Simulation summary

gas-phase oxidative addition Ru(chd)(CO)2 + SiH2Cl2 → Ru(SiH2Cl)(chd)Cl(CO)2, chd: 1,3-cyclohexadiene by ωB97M-V//ωB97X-D3(BJ) (remark: this method missed its lab check on activation energies; part of the path wasn't followed, so the barrier may be higher) → enthalpy barrier at 298 K with respect to the free reactants on the singlet potential energy surface -19.3 kJ/mol
gas-phase reaction SiH2Me2 + HF → SiHMe2F + H2 by ωB97M-V//PBE0-D3(BJ) (remark: not checked against measurements; the barrier from the reactants' complex may be much higher) → one-step barrier height in enthalpy at 298 K with respect to the free reactants 112.2 kJ/mol, Gibbs free energy of activation at 298 K and 1 bar (one step, relative to separated reactants) 152 kJ/mol, Gibbs free energy of activation at 500 K and 1 bar (one step, relative to separated reactants) 179 kJ/mol, Gibbs free energy of activation at 700 K and 1 bar (one step, relative to separated reactants) 207 kJ/mol
gas-phase proton-transfer reaction AlF₃ + HCl → AlClF₂ + HF by r2SCAN-D4//ωB97X-D3(BJ) (remark: the same calculation in ωB97M-V missed its lab check on activation energies; the saddle lies below the separated products) → enthalpy barrier at 298 K with respect to the free reactants on the singlet potential energy surface -41.0 kJ/mol
gas-phase reaction GeMe4 + H2S → GeMe3(SH) + CH4 by r2SCAN-D4//PBE0-D3(BJ) (remark: not checked against measurements; the barrier from the reactants' complex may be much higher) → one-step barrier height in enthalpy at 298 K with respect to the free reactants 184.7 kJ/mol
the gas-phase oxidative addition Rh(C2H4)Cp + CH4 → RhH(C2H4)(CH3)Cp by PW6B95-D3(BJ)//ωB97X-D3(BJ) (remark: the same calculation in ωB97M-V missed its lab check on activation energies) → enthalpy barrier at 298 K with respect to the free reactants on the singlet potential energy surface 8.1 kJ/mol
gas-phase proton-transfer reaction SiHCl₃ + H₂O₂ → SiHCl₂OOH + HCl by ωB97M-V//ωB97X-D3(BJ) (remark: this method missed its lab check on activation energies) → enthalpy barrier at 298 K with respect to the free reactants on the singlet potential energy surface 79.4 kJ/mol
gas-phase reaction GaH2Cl → GaH + HCl by CCSD(T)//PBE0-D3(BJ) (remark: not checked against measurements) → single-step enthalpy barrier at 298 K 222.5 kJ/mol
gas-phase reaction SnMe3(vinyl) → SnHMe3 + C2H2 by PBE0-D3(BJ) (remark: not checked against measurements) → single-step enthalpy barrier at 298 K 317.8 kJ/mol, ΔS‡ (298 K, 1 bar), one step 1 J/(mol K)
gas-phase reaction WMe6 + H2O → WMe5(OH) + CH4 by r2SCAN-D4//PBE0-D3(BJ) (remark: not checked against measurements; the barrier from the reactants' complex may be much higher) → one-step barrier height in enthalpy at 298 K with respect to the free reactants 27.2 kJ/mol
the gas-phase reaction Rh(MeCp)(cod) + H2 → RhH(cod) + MeCpH, cod: 1,5-cyclooctadiene by PBE0-D3(BJ) (remark: not checked against measurements; the saddle lies below the separated products; oxidative addition wasn't searched) → one-step barrier height in enthalpy at 298 K with respect to the free reactants 140.3 kJ/mol, S(TS) − ΣS(separated reactants) at 298 K and 1 bar, one step -113 J/(mol K)
gas-phase reaction SnI4 + H2S → SnI3(SH) + HI by PBE0-D3(BJ) (remark: not checked against measurements; the barrier from the reactants' complex may be much higher) → one-step barrier height in enthalpy at 298 K with respect to the free reactants 77.1 kJ/mol, S(TS) − ΣS(separated reactants) at 298 K and 1 bar, one step -137 J/(mol K)
gas-phase proton-transfer reaction SiBr₄ + CH₃OH → SiBr₃OCH₃ + HBr by PW6B95-D3(BJ)//ωB97X-D3(BJ) (remark: the same calculation in ωB97M-V missed its lab check on activation energies) → enthalpy barrier at 298 K with respect to the free reactants on the singlet potential energy surface 59.4 kJ/mol